First-principles data

| crystal | case | functional | remark | result |
|---|---|---|---|---|
| subsurface C_i at the Ni-terminated δ-Ni2Si(100) surface | b<a<c axes, C at 1.9 atoms per nm², lowest-energy site in the 0–2.15 Å depth range | rev-vdW-DF2 | - | height of C above the clean surface's top atoms -1.69 Å; distance from C to the nearest Ni 1.93 Å; distance from C to the nearest Si 2.01 Å; Bader charge of C -1.05 e |
| C absorbed interstitially beneath the Si-terminated (021) surface of C49 TiSi2 | axes a < c < b, 1.2 C atoms/nm², most stable site 2.37 to 4.73 Å deep | rev-vdW-DF2 | the real surface would probably be partly covered by its own adatoms | height of C above the clean surface's top atoms -4.25 Å; distance from C to the nearest Si 1.89 Å; distance from C to the nearest Ti 1.99 Å; Bader charge of C -2.36 e |